Computed values

## bare Mo(110) surface, ordered monolayer of the amine C8H19N (R-NH2 → RNH2*, R = octyl), Γ = 3.58 molecules nm⁻², 1/cell
r²SCAN+rVV10 on rev-vdW-DF2 geometries results
remark: this kind of calculation missed its lab check; such changes were mostly too negative
ΔWF upon coating: -2.36 eV

## bare Cu(100) surface, ordered monolayer of the carboxylic acid C3H6O2 (R-COOH → RCOO* + ½ H2, R = ethyl), Γ = 3.94 molecules nm⁻², 1/cell
BEEF-vdW on rev-vdW-DF2 geometries results
remark: this kind of calculation missed its lab check; such changes were mostly too negative
ΔWF upon coating: -0.89 eV

## (-111) face of bare monoclinic HfO2, ordered monolayer of the phosphonic acid C11H26NO3P (R-PO(OH)2 → RPO3H* + H*, R = 11-aminoundecyl, H* on a surface anion), Γ = 4.58 molecules nm⁻², 2/cell
rev-vdW-DF2 results
remark: this kind of calculation missed its lab check; such changes were mostly too negative; a proton has passed between the heads, so the equation gives their average form
coating-induced vacuum level shift without band bending: -1.85 eV

## bare rutile TiO2(110), ordered monolayer of the phosphonic acid C12H27O3P (R-PO(OH)2 → RPO3H* + H*, R = dodecyl, H* on a surface anion), Γ = 2.61 molecules nm⁻², 1/cell
BEEF-vdW on rev-vdW-DF2 geometries results
remark: this kind of calculation missed its lab check; sensitive to the slab's thickness; such changes were mostly too negative
coating-induced vacuum level shift without band bending: -1.09 eV

## Al2O3(0001) (α phase, clean surface), ordered monolayer of the phosphonic acid C11H25O4P (R-PO(OH)2 → RPO3H* + H*, R = 11-hydroxyundecyl, H* on a surface anion), Γ = 2.56 molecules nm⁻², 1/cell
BEEF-vdW on rev-vdW-DF2 geometries results
remark: this kind of calculation missed its lab check; such changes were mostly too negative; protons moved, so the layer isn't quite the equation's product; includes a rearrangement of the surface
coating-induced vacuum level shift without band bending: -0.69 eV

## bare W(110), ordered monolayer of the thiol C11H22S (R-SH → RS* + ½ H2, R = undec-10-enyl), 4.04 molecules per nm², 2 per cell
rev-vdW-DF2 results
remark: this kind of calculation missed its lab check; such changes were mostly too negative
ΔWF upon coating: -1.76 eV

## bare TiN(100) surface, ordered monolayer of the thiol C8H18S (R-SH → RS* + ½ H2, R = octyl), Γ = 3.2 molecules nm⁻², 2/cell
r²SCAN+rVV10 on rev-vdW-DF2 geometries results
remark: this kind of calculation missed its lab check; such changes were mostly too negative
ΔWF upon coating: 1.16 eV